Q: What does r2SCAN+rVV10 give for Rb2HgAsBr6(211) surface in Fm-3m?
A: The WF is 4.70 eV.

Q: What does DFT-r2SCAN give for Ti2V3C4(101) surface in C2/m?
A: The WF is 4.07 eV.

Q: What does DFT-r2SCAN give for the (11-20) surface of Ta3N in P6322?
A: The WF is 4.78 eV.

Q: What does DFT-r2SCAN give for Li3Pb(110) surface in Fm-3m?
A: The WF is 3.79 eV.

Task: estimate the DFT-r2SCAN result for the (041) surface of Pr2InN in Cmcm.
Answer: WF 3.33 eV

Task: estimate the DFT-r2SCAN result for the (311) surface of MgAg2Cd in Fm-3m.
Answer: WF 3.96 eV

Task: estimate the DFT-r2SCAN result for Lu4MgGe4(010) surface in Pnma.
Answer: WF 4.72 eV

Q: What does DFT-r2SCAN give for fct CoPt(101) surface?
A: The WF is 5.06 eV.

Q: What does DFT-r2SCAN give for L12-ordered CoPt3(221) surface?
A: The WF is 5.08 eV.

Q: What does r2SCAN+rVV10 give for the (001) surface of MoPd2 in Immm?
A: The WF is 5.16 eV.

Q: What does r2SCAN+rVV10 give for Na6GaGe2(0001) surface in R-3m?
A: The WF is 2.22 eV.

Q: What does DFT-r2SCAN give for the (100) surface of ThAl2 in Fd-3m?
A: The WF is 3.39 eV.

Task: estimate the r2SCAN+rVV10 result for the (130) surface of β-WB in Cmcm.
Answer: WF 4.90 eV

Q: What does DFT-r2SCAN give for the (0001) surface of YIr3 in R-3m?
A: The WF is 2.99 eV.

Q: What does DFT-r2SCAN give for Hf4MoN4(001) surface in I4/m?
A: The WF is 2.94 eV.

Task: estimate the DFT-r2SCAN result for ScMn2Ga5(112) surface in I4/mmm.
Answer: WF 4.17 eV

Task: estimate the DFT-r2SCAN result for the (102) surface of CuAgZn2 in P4/mmm.
Answer: WF 4.72 eV

Q: What does DFT-r2SCAN give for the (111) surface of Co2AlB2 in Cmmm?
A: The WF is 4.98 eV.

Q: What does r2SCAN+rVV10 give for the (001) surface of V2O3(OH)2 in C2/m?
A: The WF is 4.54 eV.

Q: What does DFT-r2SCAN give for B20 PtAl(210) surface?
A: The WF is 4.64 eV.

Q: What does r2SCAN+rVV10 give for the (111) surface of Hf4CO in P21/c?
A: The WF is 3.28 eV.

Task: estimate the DFT-r2SCAN result for the (210) facet of rhodium ditelluride (RhTe2) in Pa-3.
Answer: WF 4.76 eV

Task: estimate the DFT-r2SCAN result for La2Ni2Cd3(101) surface in Cmmm (spin-paired calculation).
Answer: WF 3.13 eV

Task: estimate the DFT-r2SCAN result for Ca8N5(111) surface in C2/m.
Answer: WF 2.28 eV

Task: estimate the DFT-r2SCAN result for Cr3N2(01-12) surface in R-3c.
Answer: WF 3.78 eV

Task: estimate the r2SCAN+rVV10 result for La2UTc2(101) surface in C2/c.
Answer: WF 3.33 eV

Task: estimate the DFT-r2SCAN result for Y6IrS5(131) surface in C2/m.
Answer: WF 2.84 eV

Experimentally, VN (Fm-3m) has a work function of 2.75 eV (thermionic emission).
Q: What does DFT-r2SCAN give for the (11-21) surface of WC-type VN in P-6m2?
A: The WF is 3.27 eV.

Q: What does DFT-r2SCAN give for CaCu5-type YNi5(20-21) surface?
A: The WF is 3.95 eV.

Task: estimate the DFT-r2SCAN result for FeGe3(010) surface in P-1.
Answer: WF 4.62 eV

Task: estimate the DFT-r2SCAN result for Cu6Zn2Ge(010) surface in Cmcm.
Answer: WF 4.60 eV

Task: estimate the DFT-r2SCAN result for CsAu3Ga2(100) surface in Pnma.
Answer: WF 2.78 eV